Cu (copper) in Fm-3m, No. 225, periodically ordered alloy containing 1 Ta_Cu per 16 Cu lattice sites, neutral Im-3m Cu15Ta cell, [110] uniaxial tensile loading, all other stresses relaxed to zero; r²SCAN; spacing of the Cu-Cu neighbours stretched most by the load at 0% strain in tension: 2.526 Å; spacing of the Cu-Cu neighbours stretched most by the load at 1% strain in tension: 2.558 Å; spacing of the Cu-Cu neighbours stretched most by the load at 2.5% strain in tension: 2.608 Å; spacing of the Cu-Cu neighbours stretched most by the load at 5% strain in tension: 2.692 Å; spacing of the Cu-Cu neighbours stretched most by the load at 6.2% strain in tension: 2.734 Å; spacing of the Cu-Cu neighbours stretched most by the load at 7.5% strain in tension: 2.775 Å